First-principles data

Q: What does r2SCAN+U give for Ag2NiAlF7 (Imma)?
A: The hole effective mass along the b axis is 11 m₀ and the hole effective mass along the a axis is 27 m₀.

Q: What does r²SCAN give for monoclinic CuF2 (P2_1/c)?
A: The hole mass 6° off the bc-plane normal is 2.9 m₀, the hole mass 6° off the c-axis is 6.2 m₀ and the hole effective mass along the b axis is 7.0 m₀.

Q: What does r²SCAN give for CsV(PO4)2 (C2/m)?
A: The hole effective mass along the b axis is 1.5 m₀, the hole effective mass perpendicular to the bc plane is 13 m₀ and the effective hole mass along the crystallographic c axis is 33 m₀.

Task: estimate the r2SCAN+U+rVV10 result for CdIn2CrCl6 (I4/m).
Answer: hole effective mass in the ab plane 2.5 m₀ and effective hole mass along the crystallographic c axis 0.82 m₀

Q: What does r2SCAN+rVV10 give for CsPuCl5 (C2/c)?
A: The hole effective mass along the b axis is 2.2 m₀, the m_h at 11° to the (001) plane normal is 3.6 m₀ and the m_h* (11° from a) is 10 m₀.

Q: What does r2SCAN+rVV10 give for Cs4B9Se9 (P-1)?
A: The hole mass m_h at 2 degrees from [01−1] is 0.98 m₀, the hole mass m_h at 12 degrees from [111] is 2.0 m₀ and the hole mass m_h at 13 degrees from [1−1−1] is 4.9 m₀.

Q: What does r2SCAN+rVV10 give for Na3SnCl6 (R3)?
A: The hole effective mass in the ab plane is 23 m₀.

Q: What does r²SCAN give for β-Li2TiO3?
A: The m_h at 3° to the (001) plane normal is 1.2 m₀, the hole effective mass along the b axis is 2.9 m₀ and the m_h* (3° from a) is 3.1 m₀.

Q: What does r2SCAN+rVV10 give for C13H11ClO3 (P2_1)?
A: The m_h at 12° to the (001) plane normal is 8.4 m₀ and the hole effective mass along the b axis is 9.3 m₀.

Task: estimate the r²SCAN result for langasite-type La3Ga5ZrO14.
Answer: hole effective mass in the ab plane 5.7 m₀ and effective hole mass along the crystallographic c axis 2.8 m₀

Q: What does r2SCAN+U+rVV10 give for CoSeO3·H2O (P2_1/c)?
A: The hole effective mass along the a axis is 2.0 m₀, the hole effective mass along the b axis is 4.2 m₀ and the hole effective mass perpendicular to the ab plane is 46 m₀.

Task: estimate the r²SCAN result for As2P (P1).
Answer: m_h at 17° to the (001) plane normal 0.33 m₀, effective hole mass along a direction 18 degrees from the crystallographic b axis 0.92 m₀ and m_h* (17° from a) 1.1 m₀